Computed values

Formula; Case; Method; Remark; Result
dimerized silicon (100)-(2×1) whose dimers each carry one hydrogen atom and one NH2 group, the latter always on the same side of the row; reaction N-H* + ZrCl4 → N-ZrCl3* + HCl (first ligand exchange), computational cell spanning 1.18 nm^2; transition-state theory on rev-vdW-DF2//r2SCAN+rVV10; "r2SCAN+rVV10 missed its lab check on barriers; a higher saddle may lie on the way; the products lie above the transition state"; "log10(r/s⁻¹) per free site from the gas at 1 Torr and 400 °C 4.2; log10 of the rate constant (s⁻¹) for reaction from the adsorbed state at 100 °C -0.4; log10 of the rate constant (s⁻¹) for reaction from the adsorbed state at 200 °C 2.2; log10 of the rate constant (s⁻¹) for reaction from the adsorbed state at 300 °C 3.9; log10 of the rate constant (s⁻¹) for reaction from the adsorbed state at 400 °C 5.1"
α-cristobalite SiO2(101) with 4.9 single silanols per nm²; "reaction O-Mg(C5H5)* + H2O → O-Mg(OH)* + CpH (co-reactant's ligand exchange; following O-H* + MgCp2 → O-Mg(C5H5)* + CpH; the grafted Mg is bonded to one O and one OH of the surface), 1.63 nm² cell"; transition-state theory on ωB97M-V//r2SCAN+rVV10; "r2SCAN+rVV10 missed its lab check on barriers; the products lie above the transition state"; "log10(rate/s⁻¹) per free site from the gas at 1 Torr, 200 °C 3.7; log10(rate/s⁻¹) per free site from the gas at 1 Torr, 300 °C 3.4; log10(rate/s⁻¹) per free site from the gas at 1 Torr, 400 °C 3.2; log10 of the rate constant in s⁻¹ from the adsorbed state at 100 °C 2.9; log10 of the rate constant in s⁻¹ from the adsorbed state at 200 °C 5.0; log10 of the rate constant in s⁻¹ from the adsorbed state at 300 °C 6.4"